Computed values

According to harmonic transition-state theory on r2SCAN+rVV10//rev-vdW-DF2, Mo((CH3)3CN)2Cl2* → Mo(CH3C(CH2)(CH3)N)((CH3)3CN)Cl2* + H* on Mo(110) with 14.3 Al nm⁻² preadsorbed (lateral cell area: 1.75 nm²) (remark: the same calculation in rev-vdW-DF2 missed its lab check on clean surfaces' barriers; may be too fast, as any rise to the separated fragments isn't counted) has a log10 of the reaction probability per gas-surface collision at 300 °C of 0.0. According to transition-state theory on rev-vdW-DF2//r2SCAN+rVV10, the reaction Ni(CO)4 → Ni(CO)3* + CO* (dissociative adsorption) on clean platinum (111) surface (lateral cell area of 1.07 nm²) (remark: r2SCAN+rVV10 missed its lab check on barriers; its electronic state is in doubt) has a log10 k (s⁻¹) for barrier crossing from the adsorbed state, 100 °C of 12.0, a log10 k (s⁻¹) for barrier crossing from the adsorbed state, 300 °C of 12.2 and a log10 k (s⁻¹) for barrier crossing from the adsorbed state, 400 °C of 12.2. At the DFT-HSE06 level, Pb_{Zr} in tetragonal ZrSiO4 [I41/amd] (remark: a further charge may be stable) shows a minimum stable charge state of -2 e. At the DD-PBE0 on HSE06 geometries level, O_{i}-Si_{C} in 4H-SiC (4H polytype, charge -1, spin 1/2, on the hexagonal site of C, about Cs symmetry, nucleus: Si with 1 O at 1.82 Å, 3 C at 1.89 to 1.90 Å and 1 Si at 2.24 Å, 2.24 Å from the atom with the most spin) (remark: this charge is never the stable one) shows a spin-up minus spin-down electron count in the atom's Voronoi cell of 0.154 electrons. According to DFT-HSE06, Cd on Ga's site next to Cd on Ga's site in wurtzite GaN [P63mc] (charge +1, spin 3/2, about C1 symmetry, nucleus: Ga with 4 N at 1.94 Å, 3.86 Å from the atom with the most spin) has a ⁶⁹Ga nuclear quadrupole coupling eQV_zz/h of 11.3 MHz, an EFG asymmetry parameter η of 0.36, a spin-up minus spin-down electron count in the atom's Voronoi cell of -0.007 electrons, a l = 0 projected spin population in the atom's PAW sphere of -0.005 electrons, an integrated p spin density inside the atomic PAW sphere of -0.008 electrons and a Nd↑ − Nd↓ in the atom's PAW sphere of 0.009 electrons. According to r2SCAN molecular dynamics, one impact of a neutral 25 eV Ar atom on bare Cu(100) (incident along the normal, on a line that passes 0.95 Å from Cu at the top and 1.75 Å from Cu at the top, slab at 0 K) (remark: not checked against measurements; one trajectory, not a mean) has a N_broken (slab bonds, final) of 0.00. At the DFT-r2SCAN level, Br bound to the N vacancy in hexagonal TaN [P-62m] (Br coordinated by 5 Ta and 6 N) shows an energy quantum of the softest of the three localised bromine vibrations with the host held fixed of 34 meV, a second-lowest of the three local vibrational mode energies of Br (host atoms fixed) of 37 meV and a vibrational quantum hν of Br in a rigid host (stiffest of three modes) of 41 meV. According to DFT-HSE06, Cu_{i}-C_{O} in alpha-quartz SiO2 [P3221] (M_tot = 1 μ_B at q = 0, M_tot = 0 μ_B at q = -1, metastable state at q = -1) has a trap level Et − Ev (0/1-) of 5.55 eV and a trap depth Ec − Et (0/1-) of 2.27 eV. According to DFT-r2SCAN, H_{i}-Ta_{Hf} in ordered Hf0.5Zr0.5O2 [Pc] (M_tot = 1 μ_B at q = -1, M_tot = 0 μ_B at q = -2, metastable state at q = -2) (remark: the host also self-traps holes; such energies were too low in their lab check) has a vertical PL energy, valence band hole captured by the defect at q = -2 of 3.13 eV. According to HSE06 on r2SCAN geometries, an O atom (bonded to 1 In and 2 Ga; 3.64 Å from the defect) at interstitial H (charge -1; as a hydroxyl; nearest metals Ga at 2.4 Å, Ga at 2.5 Å, Ga at 2.5 Å, In at 2.9 Å and Ga at 3.2 Å) in amorphous indium gallium oxide with an atomic In:Ga ratio of 1:2 (remark: such values missed their lab check; a learned potential made the glass; metals trap two of the electrons, and in HSE06 such forms are almost never as stable as charge +1) has a NQCC C_Q for ¹⁷O of 5.81 MHz. According to DFT-PBEsol, the band of the umbrella of SiH3 bonded to Si (mixed with the umbrella of SiH3 bonded to Ge; one mode per cell) at the reacting site after the step Si2H6(g) → SiH3* + SiH3* (at two bonded surface atoms (bare Si and bare Ge)) on otherwise H-covered Si(110) (1.3 nm² cell) (remark: not checked against measurements; the product may have lower forms) has an IR intensity per cell with the field normal to the surface of 130 km/mol. According to optB88-vdW on rev-vdW-DF2 geometries, an ordered monolayer of the phosphonic acid C4H11O3P (R-PO(OH)2 → RPO3H* + ½ H2, R = butyl) on unfunctionalized RuAl(110) (1-molecule cell, 3.99 molecules/nm²) (remark: not checked against measurements; r2SCAN+rVV10's magnetism here may be an artefact) has a ΔE_rxn per molecule (vs uncoated surface + gas, negative if favourable) of -2.48 eV.